Computed values

According to DFT-r2SCAN, Y₂HfSe₅ (space group Pnma, orthorhombic) has an electron effective mass of 0.74 m_e.